## Nb2O8ScY (C2)
SOGGA11 results
computed widest gap near the Fermi level: 3.582 eV
computed gap between filled and empty levels: 3.582 eV

## MnRh2Ti (P4/mmm)
DFT-PBEsol results
longitudinal speed of sound in a polycrystal: 5.776 km/s
transverse speed of sound in a polycrystal: 2.963 km/s
elastic Debye temperature: 409.7 K